{"formula": "AlN", "sg": "P6₃mc", "case": "slip by 1/3[1-100] on (0001), glide set, ε∥ = −2% (biaxial, in the slip plane, tension positive)", "xc": "LDA on r²SCAN geometries", "remark": "not checked against measurements", "unstable stacking fault energy γ_usf with relaxation only normal to the slip plane [mJ/m²]": 2698, "generalised stacking fault energy at complete slip, with relaxation restricted to the normal direction [mJ/m²]": 141}
{"formula": "InSb", "sg": "F4̄3m", "case": "slip by 1/2[1-10] on (111), shuffle plane, 2% in-plane biaxial compression", "xc": "PBEsol on r²SCAN geometries", "remark": "not checked against measurements", "unstable stacking fault energy γ_usf with relaxation only normal to the slip plane [mJ/m²]": 563}
{"formula": "SiC", "sg": "F4̄3m", "case": "slip by 1/6[11-2] on (111), glide-set plane, 2% in-plane biaxial tension", "xc": "PBEsol on r²SCAN geometries", "remark": "not checked against measurements", "unstable stacking fault energy γ_usf with relaxation only normal to the slip plane [mJ/m²]": 2628, "generalised stacking fault energy at complete slip, with relaxation restricted to the normal direction [mJ/m²]": 19.2}
{"formula": "Si", "sg": "Fd3̄m", "case": "slip by 1/2[1-10] on (111), shuffle set, 3% compressive strain normal to the slip plane, including work against the constant normal stress", "xc": "HSE06 on r²SCAN geometries", "remark": "not checked against measurements", "unstable stacking fault energy γ_usf with relaxation only normal to the slip plane [mJ/m²]": 1841}
{"formula": "TaSi₂", "sg": "P6₂22", "case": "slip by 1/3[11-20] on (0001), slip between atomic layers separated by 2.19 Å", "xc": "PBEsol on r²SCAN geometries", "remark": "not checked against measurements", "unstable stacking fault energy γ_usf with relaxation only normal to the slip plane [mJ/m²]": 2137}
{"formula": "GaAs", "sg": "F4̄3m", "case": "slip by 1/2[1-10] on (111), shuffle set, 3% compressive strain normal to the slip plane, including work against the constant normal stress", "xc": "HSE06 on r²SCAN geometries", "remark": "not checked against measurements", "unstable stacking fault energy γ_usf with in-plane relaxation also allowed [mJ/m²]": 1219}
{"formula": "InAs", "sg": "F4̄3m", "case": "slip by 1/2[1-10] on (111), shuffle set, 3% compressive strain normal to the slip plane, including work against the constant normal stress", "xc": "HSE06 on r²SCAN geometries", "remark": "not checked against measurements; the cell has little or no gap", "unstable stacking fault energy γ_usf with relaxation only normal to the slip plane [mJ/m²]": 893}
{"formula": "Mo", "sg": "Im3̄m", "case": "slip by 1/2[11-1] on (112)", "xc": "RPBE on r²SCAN geometries", "remark": "not checked against measurements", "unstable stacking fault energy γ_usf with relaxation only normal to the slip plane [mJ/m²]": 1405}
{"formula": "TaAl3", "sg": "I4/mmm", "case": "slip by [010] on (001), between atomic planes 2.13 Å apart", "xc": "RPBE on r²SCAN geometries", "remark": "not checked against measurements", "unstable stacking fault energy γ_usf with relaxation only normal to the slip plane [mJ/m²]": 2275}
{"formula": "BAs", "sg": "F-43m", "case": "slip by 1/6[11-2] on (111), in the glide set, under 2% tensile biaxial strain in the plane", "xc": "LDA on r²SCAN geometries", "remark": "not checked against measurements", "unstable stacking fault energy γ_usf with relaxation only normal to the slip plane [mJ/m²]": 2253, "generalised stacking fault energy at complete slip, with relaxation restricted to the normal direction [mJ/m²]": 76.6}
{"formula": "C", "sg": "Fd3̄m", "case": "slip by 1/6[11-2] on (111), glide set, n-type, free carriers 10×10²⁰ /cm³", "xc": "PBEsol on r²SCAN geometries", "remark": "not checked against measurements", "unstable stacking fault energy γ_usf with relaxation only normal to the slip plane [mJ/m²]": 4998, "generalised stacking fault energy at complete slip, with relaxation restricted to the normal direction [mJ/m²]": 294}
{"formula": "Re", "sg": "P6₃/mmc", "case": "slip by 1/3[-12-10] on (10-10)", "xc": "r²SCAN", "remark": "not checked against measurements", "unstable stacking fault energy γ_usf with relaxation only normal to the slip plane [mJ/m²]": 950, "position of the unstable stacking fault as a fraction of the slip vector (normal relaxation only)": 0.5, "maximum restoring stress, relaxation along the plane normal only [GPa]": 17.15}
{"formula": "RhAl", "sg": "Pm3̄m", "case": "slip by 1/2[1-11] on (110), 2% biaxial tensile strain in the plane", "xc": "RPBE on r²SCAN geometries", "remark": "not checked against measurements; the energy rises all the way to the end", "unstable stacking fault energy γ_usf with relaxation only normal to the slip plane [mJ/m²]": 1248}
{"formula": "Y", "sg": "P6₃/mmc", "case": "slip by 1/3[2-1-10] on (0001)", "xc": "RPBE on r²SCAN geometries", "remark": "not checked against measurements", "unstable stacking fault energy γ_usf with in-plane relaxation also allowed [mJ/m²]": 182}
{"formula": "Pb", "sg": "Fm-3m", "case": "slip by 1/2[1-10] on (110)", "xc": "r²SCAN", "remark": "not checked against measurements", "unstable stacking fault energy γ_usf with relaxation only normal to the slip plane [mJ/m²]": 126, "position of the unstable stacking fault as a fraction of the slip vector (normal relaxation only)": 0.5, "maximum restoring stress, relaxation along the plane normal only [GPa]": 1.15}
{"formula": "Ir3Ta", "sg": "Pm-3m", "case": "slip by 1/2[1-10] on (111), between atomic planes 2.25 Å apart", "xc": "r²SCAN", "remark": "not checked against measurements", "unstable stacking fault energy γ_usf with in-plane relaxation also allowed [mJ/m²]": 1480, "position of the unstable stacking fault as a fraction of the slip vector (normal and lateral relaxation)": 0.7}
{"formula": "Ge", "sg": "Fd3̄m", "case": "slip by 1/6[11-2] on (111), glide set, 3% tensile strain normal to the slip plane, including the work done against the constant normal stress", "xc": "HSE06 on r²SCAN geometries", "remark": "not checked against measurements; the cell has little or no gap", "unstable stacking fault energy γ_usf with relaxation only normal to the slip plane [mJ/m²]": 1567, "generalised stacking fault energy at complete slip, with relaxation restricted to the normal direction [mJ/m²]": 49.7}
{"formula": "RuTi", "sg": "Pm3̄m", "case": "slip by 1/2[1-11] on (110)", "xc": "r²SCAN", "remark": "not checked against measurements", "unstable stacking fault energy γ_usf with relaxation only normal to the slip plane [mJ/m²]": 1914, "position of the unstable stacking fault as a fraction of the slip vector (normal relaxation only)": 0.58, "maximum restoring stress, relaxation along the plane normal only [GPa]": 21.90, "generalised stacking fault energy at complete slip, with relaxation restricted to the normal direction [mJ/m²]": 1384}
{"formula": "Cu₃Au", "sg": "Pm3̄m", "case": "slip by 1/6[11-2] on (111), 2.09 Å between the planes across the cut, 3% out-of-plane compressive strain, constant-stress enthalpy including the work done against the normal load", "xc": "r²SCAN", "remark": "not checked against measurements", "unstable stacking fault energy γ_usf with relaxation only normal to the slip plane [mJ/m²]": 258, "position of the unstable stacking fault as a fraction of the slip vector (normal relaxation only)": 0.6, "maximum restoring stress, relaxation along the plane normal only [GPa]": 4.47, "generalised stacking fault energy at complete slip, with relaxation restricted to the normal direction [mJ/m²]": 213}
{"formula": "InP", "sg": "F4̄3m", "case": "slip by 1/2[1-10] on (111), shuffle-type slip, interplanar direction extended by 3%, energy counted with the work against the fixed normal stress", "xc": "PBEsol on r²SCAN geometries", "remark": "not checked against measurements", "unstable stacking fault energy γ_usf with in-plane relaxation also allowed [mJ/m²]": 846}
{"formula": "GeO₂", "sg": "P4₂/mnm", "case": "slip by [001] on (010), slip between atomic layers separated by 0.49 Å", "xc": "r²SCAN", "remark": "not checked against measurements", "unstable stacking fault energy γ_usf with relaxation only normal to the slip plane [mJ/m²]": 3327, "position of the unstable stacking fault as a fraction of the slip vector (normal relaxation only)": 0.5, "maximum restoring stress, relaxation along the plane normal only [GPa]": 47.43}
{"formula": "CdTe", "sg": "F4̄3m", "case": "slip by 1/6[11-2] on (111), glide set, ε⊥ = −3% (tension positive), work against the corresponding fixed normal stress included", "xc": "HSE06 on r²SCAN geometries", "remark": "not checked against measurements", "unstable stacking fault energy γ_usf with relaxation only normal to the slip plane [mJ/m²]": 571, "generalised stacking fault energy at complete slip, with relaxation restricted to the normal direction [mJ/m²]": 14.0}
{"formula": "Al₃Sc", "sg": "Pm3̄m", "case": "slip by 1/2[1-10] on (111), 2.29 Å between the planes across the cut, 3% out-of-plane compressive strain, constant-stress enthalpy including the work done against the normal load", "xc": "r²SCAN", "remark": "not checked against measurements", "unstable stacking fault energy γ_usf with in-plane relaxation also allowed [mJ/m²]": 860, "position of the unstable stacking fault as a fraction of the slip vector (normal and lateral relaxation)": 0.76}
{"formula": "Nb", "sg": "Im3̄m", "case": "slip by 1/2[1-11] on (110), 3% compressive strain normal to the plane, including the work done against the constant normal stress", "xc": "r²SCAN", "remark": "not checked against measurements", "unstable stacking fault energy γ_usf with relaxation only normal to the slip plane [mJ/m²]": 772, "position of the unstable stacking fault as a fraction of the slip vector (normal relaxation only)": 0.5, "maximum restoring stress, relaxation along the plane normal only [GPa]": 9.11}
{"formula": "NiAl", "sg": "Pm3̄m", "case": "slip by [001] on (110), 3% tensile strain normal to the plane, including the work done against the constant normal stress", "xc": "PBEsol on r²SCAN geometries", "remark": "not checked against measurements", "unstable stacking fault energy γ_usf with relaxation only normal to the slip plane [mJ/m²]": 971}
{"formula": "GaP", "sg": "F4̄3m", "case": "slip by 1/2[1-10] on (111), shuffle set, p = 10×10²⁰ cm⁻³", "xc": "r²SCAN", "remark": "not checked against measurements", "unstable stacking fault energy γ_usf with relaxation only normal to the slip plane [mJ/m²]": 1527, "position of the unstable stacking fault as a fraction of the slip vector (normal relaxation only)": 0.5, "maximum restoring stress, relaxation along the plane normal only [GPa]": 13.36}
{"formula": "Rh", "sg": "Fm3̄m", "case": "slip by 1/6[11-2] on (111)", "xc": "r²SCAN", "remark": "not checked against measurements", "unstable stacking fault energy γ_usf with relaxation only normal to the slip plane [mJ/m²]": 496, "position of the unstable stacking fault as a fraction of the slip vector (normal relaxation only)": 0.56, "maximum restoring stress, relaxation along the plane normal only [GPa]": 9.18, "generalised stacking fault energy at complete slip, with relaxation restricted to the normal direction [mJ/m²]": 249}
{"formula": "InN", "sg": "P6₃mc", "case": "slip by 1/3[1-100] on (0001), glide set, ε∥ = −2% (biaxial, in the slip plane, tension positive)", "xc": "PBEsol on r²SCAN geometries", "remark": "not checked against measurements", "unstable stacking fault energy γ_usf with relaxation only normal to the slip plane [mJ/m²]": 1493, "generalised stacking fault energy at complete slip, with relaxation restricted to the normal direction [mJ/m²]": 54.5}
{"formula": "Ru", "sg": "Fm3̄m", "case": "slip by 1/6[11-2] on (111), on the plane adjacent to an intrinsic stacking fault (twinning path)", "xc": "LDA on r²SCAN geometries", "remark": "not checked against measurements", "unstable stacking fault energy γ_usf relative to the perfect crystal, relaxed only along the fault normal [mJ/m²]": 255, "γ at the end point of the slip curve, zero at the perfect crystal, atoms relaxed only perpendicular to the slip plane [mJ/m²]": -413}
{"formula": "HfN", "sg": "Fm3̄m", "case": "slip by 1/2[1-10] on (110)", "xc": "r²SCAN", "remark": "not checked against measurements", "unstable stacking fault energy γ_usf with relaxation only normal to the slip plane [mJ/m²]": 1368, "position of the unstable stacking fault as a fraction of the slip vector (normal relaxation only)": 0.31, "maximum restoring stress, relaxation along the plane normal only [GPa]": 24.57}
{"formula": "TiSi₂", "sg": "Fddd", "case": "slip by 1/2[1-10] on (001), 2.13 Å gap between the atomic planes sheared past each other, unit cell with b < a < c", "xc": "RPBE on r²SCAN geometries", "remark": "not checked against measurements", "unstable stacking fault energy γ_usf with in-plane relaxation also allowed [mJ/m²]": 1188}
{"formula": "GaSb", "sg": "F-43m", "case": "slip by 1/2[1-10] on (111), in the shuffle set, with 2×10²⁰ free holes per cm³", "xc": "HSE06 on r²SCAN geometries", "remark": "not checked against measurements; the cell has little or no gap", "unstable stacking fault energy γ_usf with in-plane relaxation also allowed [mJ/m²]": 1011}